DFT results

We ran r²SCAN on Au3Ag (space group C2/m) and found that its D(E) averaged from about 0.4 eV below to about 0.4 eV above EF is 0.266 states/eV per atom. When titanium incorporated on the hafnium sublattice (Ti(Hf)) in HfNi2Si2 (space group I4/mmm) (site fraction 1/5) is calculated with r2SCAN+rVV10, the D(E) averaged from about 0.4 eV below to about 0.4 eV above EF is 0.530 states/eV per atom. When nitrogen incorporated on the oxygen sublattice (N(O)) (2-fold site) in Ba2LaCu2TaO8 (space group P4/mmm) (site fraction 1/16) is calculated with PBE (remark: doubtful), the D(E) averaged from about 0.4 eV below to about 0.4 eV above EF is 0.319 states/eV per atom. When indium incorporated on the tin sublattice (In(Sn)) (next to 2 Au and 4 Cu) in AuCu3Sn4 (space group P2/m) (site fraction 1/16) is calculated with vdW-DF, the D(E) averaged from about 0.4 eV below to about 0.4 eV above EF is 0.358 states/eV per atom. When antimony incorporated on the silicon sublattice (Sb(Si)) in LiRh2Si2 (space group P4/mbm) (site fraction 1/12) is calculated with r²SCAN, the D(E) averaged from about 0.4 eV below to about 0.4 eV above EF is 0.263 states/eV per atom. We ran LAK on arsenic incorporated on the nitrogen sublattice (As(N)) in Ti2CN (space group I41/amd) (site fraction 1/8) and found that its D(E) averaged from about 0.4 eV below to about 0.4 eV above EF is 0.298 states/eV per atom. We ran PBE on a neutral tungsten vacancy (V(W)) in tetragonal tungsten disilicide (27-atom host supercell) and found that its D(E) averaged from about 0.4 eV below to about 0.4 eV above EF is 0.166 states/eV per atom. We ran r2SCAN+rVV10 on tin incorporated on the aluminum sublattice (Sn(Al)) (next to 2 Co and 6 Ru) in RuCoAl2 (space group R-3m) (x_Sn = 25%) and found that its D(E) averaged from about 0.4 eV below to about 0.4 eV above EF is 0.237 states/eV per atom. When neutral antisite indium on the lanthanum sublattice (In(La)) in Heusler LaCu2In (32-atom host supercell) is calculated with PBE, the D(E) averaged from about 0.4 eV below to about 0.4 eV above EF is 0.427 states/eV per atom. When Si substituting for Al (site 7 of 7) in WAl4 (space group P1) (1 in 24) is calculated with vdW-DF-cx (remark: doubtful), the D(E) averaged from about 0.4 eV below to about 0.4 eV above EF is 0.238 states/eV per atom. We ran r²SCAN on CsCl-type TaMo and found that its D(E) averaged from about 0.4 eV below to about 0.4 eV above EF is 0.682 states/eV per atom, its shear modulus (VRH average) is 74.70 GPa, its E_Hill is 203.1 GPa, its ΔE_mix vs. Im-3m Mo and Im-3m Ta is -198.0 meV per atom, its VRH Poisson's ratio is 0.360 and its vL (polycrystal) is 4.964 km/s. When 2H-calcium digermanide is calculated with PBEsol, the D(E) averaged from about 0.4 eV below to about 0.4 eV above EF is 0.124 states/eV per atom.